cubic ordered In0.25Al0.75P (space group P-43m), Mn_{i}, alloy with ordered site occupancies
functional: DFT (r2SCAN)
Bader charge of the Mn atom (defect charge +2): 0.91 e
Bader charge of the Mn atom (defect charge +1): 0.73 e
Bader charge of the Mn atom (defect charge 0): 0.51 e

monoclinic tungsten trioxide (WO3) (space group P2_1/c), Mn_{i}
functional: DFT (r2SCAN)
remark: this charge state isn't settled
Bader charge of the Mn atom (defect charge +7): 2.10 e